Computed values

Q: What does r2SCAN give for the zirconium antimonide Zr8Sb in I4/mmm?
A: The unscreened plasma frequency is 2.95 eV, the root-mean-square Fermi velocity is 2.79 ×10⁵ m/s, the ρ·λ is 17.5 ×10⁻¹⁶ Ω m², the minimum plasma frequency is 2.91 eV, the largest principal plasma frequency is 2.96 eV and the resistivity scaling figure of merit ρλ for the best axis is 16.8 ×10⁻¹⁶ Ω m².

Task: estimate the HSE06 result for KMgAlF6 in Imma.
Answer: calculated bandgap 8.72 eV

Task: estimate the r2SCAN result for yttrium oxide in P2_1/m.
Answer: mean Bader basin volume V_Bader of Y 12.5 Å³ and mean Bader basin volume V_Bader of O 15.0 Å³

Q: What does r2SCAN give for AuGeSe in Pca2_1?
A: The single-crystal elastic constant C11 is 132 GPa, the single-crystal elastic constant C12 is 61.7 GPa, the single-crystal elastic constant C13 is 64.0 GPa, the single-crystal elastic constant C22 is 123 GPa, the single-crystal elastic constant C23 is 68.6 GPa and the single-crystal elastic constant C33 is 114 GPa.

Q: What does r2SCAN give for the silver mercury neptunium oxide Ag2HgNpO6 in P-1?
A: The formation energy from the elements is -1.28 eV per atom.

Task: estimate the r²SCAN+rVV10 result for the rubidium praseodymium actinium sulfide Rb3PrAc2S6 in C2/m.
Answer: m*h,b 2.0 m₀, mh* (26° from c*) 2.2 m₀ and effective mass of holes at an angle of 5° to [10−1] 4.0 m₀

Q: What does r²SCAN+rVV10 give for Sr2GaBr in P21/m?
A: The Ga-site Vzz is -5.61 ×10²¹ V/m², the (Vxx − Vyy)/Vzz at the Ga site is 0.33, the magnitude of CQ(Ga) is 23.2 MHz, the highest NQR transition frequency for Ga is 11.8 MHz, the Br-site Vzz is -1.54 ×10²¹ V/m² and the (Vxx − Vyy)/Vzz at the Br site is 0.40.

Q: What does r²SCAN+U give for RbCaUCl6 in P-31c?
A: The formation energy from the elements is -2.42 eV per atom.

Q: What does r2SCAN give for the lanthanum nickel aluminum sulfide La3NiAlS7 in P6_3?
A: The formation energy from the elements is -1.96 eV per atom.

Task: estimate the r²SCAN+rVV10 result for the lanthanum silver telluride La4AgTe3 in P2/c.
Answer: first-neighbor distance r(Ag–La) 3.16 Å and first-neighbor distance r(La–Te) 3.20 Å

Task: estimate the r²SCAN+rVV10 result for AuSe2H in C2/m.
Answer: average Bader charge of Au 0.15 e, average Bader charge of H 0.01 e and average Bader charge of Se -0.08 e

Task: estimate the r²SCAN+rVV10 result for C12H8N2NaO8P in P-1.
Answer: average Bader charge of Na 0.90 e, average Bader charge of C 0.14 e, average Bader charge of P 3.82 e, average Bader charge of O -0.99 e, average Bader charge of N 0.32 e and average Bader charge of H 0.12 e

Task: estimate the r2SCAN result for Y2AsSe in R-3m.
Answer: Y-site Vzz 0.42 ×10²¹ V/m², (Vxx − Vyy)/Vzz at the Y site 0.00, As-site Vzz 1.15 ×10²¹ V/m², (Vxx − Vyy)/Vzz at the As site 0.00, magnitude of CQ(As) 8.63 MHz and highest NQR transition frequency for As 4.32 MHz

Task: estimate the r²SCAN+rVV10 result for the 121Sb Mössbauer spectrum of indium antimonide In3Sb2 in P-3m1.
Answer: Sb isomer shift relative to InSb -1.21 mm/s, quadrupolar coupling constant at the Sb nucleus 2.31 mm/s, Sb-site Vzz -5.27 ×10²¹ V/m² and (Vxx − Vyy)/Vzz at the Sb site 0.00

Q: What does r2SCAN give for intermetallic La2YIr2 in P4/mbm?
A: The first-neighbor distance r(La–Ir) is 2.96 Å and the first-neighbor distance r(Y–Ir) is 2.97 Å.

Q: What does HSE06 give for the calcium manganese iron phosphide CaMnFeP2 in I-4m2?
A: The calculated single-spin-channel band gap is 0.58 eV.